GaP (F-43m), In on Ga's site at the P core of the 90° Shockley partial, Burgers vector 1/6⟨112⟩, line along ⟨110⟩, glide plane (111), core structure: glide set, with the double-period reconstruction, one defect per 15.4 Å of line | DFT (r2SCAN) | dNN(In), bulk, q = 0 2.50 Å | Löwdin partial charge of In in the bulk for the 0 charge state 0.32 e | relaxation volume in the bulk, charge state 0 10.0 Å³